TiSTe (space group P-6m2), at a pressure of 3 GPa
functional: r2SCAN+D3(BJ)
electronic DOS in a window of about ±0.2 eV centered on the Fermi energy: 0.674 states/eV per atom
spin polarisation of the electronic states near the Fermi level: 26.65 %
largest atomic spin magnetic moment: 0.138 μ_B

SnSTe (space group P3m1)
functional: HSE06+D3(BJ)
ΔEf: -0.29 eV atom⁻¹

Pd3S2 (space group R32)
functional: DFT-r2SCAN
ΔEf: -0.30 eV atom⁻¹

L12 InNi3
functional: DFT (LDA)
electronic DOS in a window of about ±0.4 eV centered on the Fermi energy: 1.261 states/eV per atom
spin polarisation of the electronic states near the Fermi level: -21.35 %
largest atomic spin magnetic moment: 0.211 μ_B

LaYAg2 (space group Amm2)
functional: DFT-PBEsol
ΔEf: -0.26 eV atom⁻¹

AlInPAs (space group P2221)
functional: DFT-r2SCAN
cell volume per atom: 24.2 Å³ per atom

InSbO3 (space group Pna21)
functional: MGGAC
directional harmonic mean hole mass ⟨1/mh*⟩⁻¹: 1.439 m0

GaBPSb (space group I212121)
functional: DFT-r2SCAN
cell volume per atom: 18.9 Å³ per atom

ordered In0.25Ga0.75N (space group R3m)
functional: DFT-HSE06
cell volume per atom: 12.4 Å³ per atom

VTe2 (space group P-6m2), biaxial ε∥ = +2%, (0001) plane
functional: r2SCAN-L
magnetic moment: 0.33 μB per atom

ordered Ge1.5Sn0.5O3 (space group R-3)
functional: DFT-r2SCAN
remark: doubtful
cell volume per atom: 12.3 Å³ per atom

Hg2Cd2Se3Te (space group R3m)
functional: DFT-r2SCAN
lowest ω_opt(Γ) (< 0 if imaginary): 17.94 cm-1